Task: estimate the r2SCAN+rVV10 result for half-Heusler GdPdBi (at 600 K).
Answer: frequency below which phonons contribute 50% of κ$_{L}$ 52 1/cm and frequency below which phonons contribute 90% of κ$_{L}$ 107 1/cm

Task: estimate the r²SCAN result for CsAlF4 in P-62m.
Answer: specific heat c$_{v}$ at 298 K 0.517 J/g·K